[r2SCAN+rVV10] claudetite II (As2O3): magnetic moment per atom = 0.0 μB/atom
[optB86b-vdW] RhPd [R-3m, rhombohedral]: magnetic moment per atom = 0.0 μB/atom
[r2SCAN+U+rVV10] LuWO4 [P-1, triclinic]: magnetic moment per atom = 0.0 μB/atom
[r²SCAN] Ti5MoZn4 [P4/mmm, tetragonal]: magnetic moment per atom = 0.0 μB/atom
[r2SCANh] YCrO4 [I41/amd]: magnetic moment per atom = 0.0 μB/atom
[r²SCAN] EuSnI4 [P2/c, monoclinic] (remark: the magnetic order is undecided): magnetic moment per atom = 1.2 μB/atom
[r2SCANh] ordered Mg0.6Hg0.4Se [I-4m2, tetragonal]: magnetic moment per atom = 0.0 μB/atom
[r²SCAN] Hf5N4 [P-3m1]: magnetic moment per atom = 0.0 μB/atom
[r²SCAN] Dy3SnC [Pm-3m] (remark: 4f moments left out): magnetic moment per atom = 0.0 μB/atom
[r²SCAN] Ag2HgO2 [P4_32_12, tetragonal]: magnetic moment per atom = 0.0 μB/atom
[r²SCAN] HfNb3C4 [R-3m, rhombohedral]: magnetic moment per atom = 0.0 μB/atom
[r2SCAN+rVV10] Cs2LiNbTe4 [Fddd, orthorhombic]: magnetic moment per atom = 0.0 μB/atom
[HSE06] LiLa4GaO8 [Cmmm, orthorhombic]: magnetic moment per atom = 0.0 μB/atom
[r²SCAN] CaFe2As2 [I4/mmm, tetragonal]: magnetic moment per atom = 0.0 μB/atom
[HSE06] Cd2B2O5 [P-1, triclinic]: magnetic moment per atom = 0.0 μB/atom
[r2SCAN+rVV10] MgMnGa4Se8 [P-4, tetragonal]: magnetic moment per atom = 0.0 μB/atom